Calculated properties

At the rev-vdW-DF2//r²SCAN+rVV10 level, the reaction AlH3(NMe3) → AlH2(NMe3)* + H* (AlH3(NMe3) = trihydrido(trimethylamine)aluminium) at a full inhibitor layer of butanethiol (bound by BuSH → C4H9S* + ½ H2; 5.7 per nm²), less one molecule per cell, on Ru(0001) (clean surface) (1.57 nm² supercell) (remark: not checked against measurements; other bonds change too) shows an energy change of reaction from isolated reactants to adsorbed products of -1.67 eV.
At the transition-state theory on HSE06-D3(BJ)//r²SCAN+rVV10 level, the reaction [C2H4S2]H* + Hf(NMe2)4 → [C2H4S2]Hf(NMe2)3* + HNMe2 (Hf(NMe2)4 = tetrakis(dimethylamido)hafnium) at a full inhibitor layer of 1,2-ethanedithiol (bound by ethanedithiol + OH* → C2H5S2* + H2O; 3.3 per nm²) on a-HfO2 (6.7 OH/nm²) (1.19 nm² slab cell, gas phase at 10 Pa) (remark: not checked against measurements; one patch of a glass that a learned potential made; with estimated vibrations) shows a kB T² d ln k/dT for the reaction from the adsorbed state at 250 °C of 0.31 eV, a log10 of the forward rate constant from the adsorbed state (s⁻¹) at 250 °C of 10.1, a log10 of the reverse rate constant in s⁻¹ at 250 °C of 7.2 and a base-10 logarithm of the reactive sticking coefficient, 250 °C of -2.2.
According to transition-state theory on optB88-vdW//r²SCAN+rVV10, tricarbonyl(cycloheptatriene)molybdenum adsorbed on a full inhibitor layer of ethanol (bound by EtOH → C2H5O* + ½ H2; 6.7 per nm²), less one molecule per cell, on bare TiN(100) (1.78 nm² cell, gas at 10 Pa) (remark: not checked against measurements; with estimated vibrations) has a log10 of the equilibrium fractional coverage of the molecular (non-dissociated) precursor state at 250 °C, ignoring its reactions of -6.9.
At the optB88-vdW//r²SCAN+rVV10 level, tetrakis(dimethylamido)hafnium adsorbed on a full inhibitor layer of butylsilane (bound by SiH3(nBu) → SiC4H11* + ½ H2; 4.7 per nm²) on bare W(110) (1.48 nm² cell) (remark: not checked against measurements) shows a non-dissociative adsorption energy (negative if bound) of -0.85 eV.
At the transition-state theory on optB88-vdW//r²SCAN+rVV10 level, the reaction C5H9O2* → C5H9O* + O* at a full inhibitor layer of pivalic acid (bound by tBuCOOH → C5H9O2* + ½ H2; 3.4 per nm²) on Cu(111) (clean surface) (1.48 nm² supercell) (remark: r2SCAN+rVV10 missed its lab check on layers' densities and losses; faster ways of decomposing weren't searched; other bonds change too; the product can fall back, so it assumes a further step that takes 1 s; the products may lie far above their lowest places; with estimated vibrations) shows a log10 of the net rate per site in s⁻¹ at 150 °C, ignoring competing reactions of -19.0, a log10 of the net rate per site in s⁻¹ at 250 °C, ignoring competing reactions of -15.4, a log10 of the net rate per site in s⁻¹ at 350 °C, ignoring competing reactions of -13.0 and a log10 of the net rate per site in s⁻¹ at 450 °C, ignoring competing reactions of -11.3.
According to rev-vdW-DF2//r²SCAN+rVV10, the reaction Ru(acac)(CO)2* + H2 → RuH(CO)2* + Hacac on methylated amorphous SiO2 (a model of SiOCH), with 2.8 Si-CH3 and 1.4 OH per nm², carrying the product of O-H* + Ru(acac)2(CO)2 → O-Ru(acac)(CO)2* + Hacac (1.45 nm² supercell) (remark: not checked against measurements; one patch of a glass that a learned potential made; the slab may have a lower form) has a transition-state energy relative to the adsorbed state of 0.80 eV, a transition-state energy relative to the separated reactants of 0.39 eV, an energy change of reaction from isolated reactants to adsorbed products of -0.72 eV, an energy of the separated products relative to the separated reactants of 0.64 eV, an annealed-surface reaction energy, separated reactants to separated products of 0.53 eV and a byproduct desorption energy, E_des of 1.36 eV.
At the transition-state theory on HSE06-D3(BJ)//r²SCAN+rVV10 level, tricarbonyl(trimethylenemethane)ruthenium adsorbed on a full inhibitor layer of pyridine (bound by pyridine → C5H4N* + H*; 2.0 per nm²) on amorphous MoO3 with 4.1 OH per nm² (a model of molybdenum's native oxide) (1.46 nm² cell) (remark: not checked against measurements; a structure isn't fully relaxed; one patch of a glass that a learned potential made; with estimated vibrations) shows an Arrhenius E_des for intact molecular desorption at 250 °C of 0.84 eV, a lg(k_des/s⁻¹), molecular desorption, T = 150 °C of 7.6, a lg(k_des/s⁻¹), molecular desorption, T = 250 °C of 9.5 and a lg(k_des/s⁻¹), molecular desorption, T = 350 °C of 10.8.